Simulation summary

When Nb(Si) in diamond cubic elemental silicon in Fd-3m, #227 is calculated with r2SCAN, the displacement of the Nb atom from the lattice site (charge 0) is 0.28 Å.

We ran r2SCAN ΔSCF on r2SCAN+rVV10 geometries on a C atom (in C2H5; bonded to 2 H and C, and to Pt of the surface; one of 2 alike) of reacted GaEt3 (split into C2H5Ga (on Pt) and 2 × C2H5 (on Pt)) on bare Pt(111) surface (adsorbed at a surface density of 0.94 × 10¹⁴ per cm²) (remark: its lab check passed, but had no case like this; other products may be lower) and found that its core-level C 1s binding energy (from the Fermi level, calibrated to one measured line) is 283.27 eV.

When Hf on Ru's site in amorphous Ru70Ta30 (mean over sites) is calculated with r2SCAN (remark: not checked against measurements; a learned potential made the glass), the substitution energy (against bulk Hf and bulk Ru) is -0.09 eV.

We ran a mean-field microkinetic model on r2SCAN+rVV10//rev-vdW-DF2 (worse than guessing on published processes) on Ir-on-Ir(100) thermal ALD with a CpIr(CH2=CHCH=CH2) half-cycle followed by the O2 half-cycle (doses: 10 Pa for 2 s then 100 Pa for 10 s, with 5 s purges) (remark: this model missed its lab check; depends on steps whose barriers are unknown; the model has no sink for the precursor's carbon, so any that stays limits growth; the window has gaps) and found that its lowest temperature of the ALD window (scanned from 50 to 400 °C) is 75 °C.